First-principles data

NbW [P4/nmm] by PET-OMAD-S (machine-learned potential) => elastic constant C44 66.72 GPa, Poisson's ratio (Hill average) 0.347, longitudinal speed of sound in a polycrystal 4.696 km/s, transverse speed of sound in a polycrystal 2.271 km/s, elastic Debye temperature 298.1 K
Na2LiSbSe4 [I-4] by DFT-PBEsol (remark: doubtful: it relaxed to a cell whose proportions differ from the given one's by over 8%) => elastic constant C44 9.26 GPa
RbAuF₆ [R3̄m] by PET-MAD-S 1.6 (machine-learned potential) => elastic constant C44 6.85 GPa, Poisson's ratio (Hill average) 0.275, longitudinal speed of sound in a polycrystal 2.503 km/s, transverse speed of sound in a polycrystal 1.395 km/s, elastic Debye temperature 181.9 K
Ta₂SiC [P6₃/mmc] by SevenNet-0 (machine-learned potential) => elastic constant C44 118.9 GPa, Poisson's ratio (Hill average) 0.348, longitudinal speed of sound in a polycrystal 5.299 km/s, transverse speed of sound in a polycrystal 2.558 km/s, elastic Debye temperature 354.7 K
Ga₅N₂As₂Sb [R3m] by PET-OMAD-S (machine-learned potential) => elastic constant C44 30.73 GPa, Poisson's ratio (Hill average) 0.330, longitudinal speed of sound in a polycrystal 4.516 km/s, transverse speed of sound in a polycrystal 2.276 km/s, elastic Debye temperature 285.6 K
SrSn₂ [P3̄m1] by PET-MAD-S 1.6 (machine-learned potential) => elastic constant C44 26.86 GPa, Poisson's ratio (Hill average) 0.277, longitudinal speed of sound in a polycrystal 3.448 km/s, transverse speed of sound in a polycrystal 1.915 km/s, elastic Debye temperature 198.5 K
ordered Hg₀.₂Cd₀.₈S₀.₂Te₀.₈ [R3m] by DFT-PBEsol => elastic constant C44 12.37 GPa, Poisson's ratio (Hill average) 0.354, longitudinal speed of sound in a polycrystal 3.187 km/s, transverse speed of sound in a polycrystal 1.517 km/s, elastic Debye temperature 159.6 K
Au₅In [R32] by PET-MAD-S 1.6 (machine-learned potential) => elastic constant C44 19.38 GPa, Poisson's ratio (Hill average) 0.416, longitudinal speed of sound in a polycrystal 2.797 km/s, transverse speed of sound in a polycrystal 1.063 km/s, elastic Debye temperature 135.9 K
BaAgCl₆ [R3̄m] by PET-MAD-S 1.6 (machine-learned potential) => elastic constant C44 20.91 GPa, Poisson's ratio (Hill average) 0.306, longitudinal speed of sound in a polycrystal 3.566 km/s, transverse speed of sound in a polycrystal 1.887 km/s, elastic Debye temperature 211.2 K
CdHg3ZnS5 [R3m] by DFT-PBEsol => elastic constant C44 16.02 GPa, Poisson's ratio (Hill average) 0.370, longitudinal speed of sound in a polycrystal 3.642 km/s, transverse speed of sound in a polycrystal 1.655 km/s, elastic Debye temperature 192.7 K
Mg₃Cu₃Ge [R3̄m] by PET-MAD-S 1.6 (machine-learned potential) => elastic constant C44 30.72 GPa, Poisson's ratio (Hill average) 0.290, longitudinal speed of sound in a polycrystal 4.915 km/s, transverse speed of sound in a polycrystal 2.673 km/s, elastic Debye temperature 350.2 K
YLuPSbO₈ [I4̄m2] by SevenNet-0+D3(BJ) (machine-learned potential) => elastic constant C44 47.48 GPa, Poisson's ratio (Hill average) 0.335, longitudinal speed of sound in a polycrystal 6.098 km/s, transverse speed of sound in a polycrystal 3.036 km/s, elastic Debye temperature 429.8 K